Calculated properties

When an O atom (bonded to 3 In and 1 Zn; 3.32 Å from the defect) at an O vacancy holding two H (charge 0; as two H on metals; the missing O was bonded to 2 In and 2 Ga; nearest metals Ga at 1.8 Å, In at 2.1 Å, Ga at 2.4 Å, In at 2.5 Å and In at 3.6 Å) in amorphous InGaZnO4 generated with a cooling rate of 270 K/ps is calculated with DFT-r2SCAN (remark: not checked against measurements; a learned potential made the glass; with the core hole its sign may differ), the initial-state O 1s core-level binding energy shift relative to the O average in the defect-free film is 0.41 eV and the initial-state oxygen 1s core-electron binding energy minus that of the same atom without the defect is 0.12 eV.